First-principles data

Calculations on CsRbSr2P2 [P4mm] with r2SCAN yield a formation energy per atom of -0.89 eV per atom.

Calculations on NiRu$_3$ intermetallic [C2/m] with r2SCAN yield a formation energy per atom of 0.17 eV per atom.

Calculations on the magnesium cadmium zinc oxide MgCd$_2$ZnO$_4$ [Pm] with r2SCAN yield a formation energy per atom of -1.70 eV per atom.

Calculations on the zirconium tungsten molybdenum silicide ZrWMo$_2$Si$_8$ [P4/mmm] with r2SCAN yield a formation energy per atom of -0.40 eV per atom.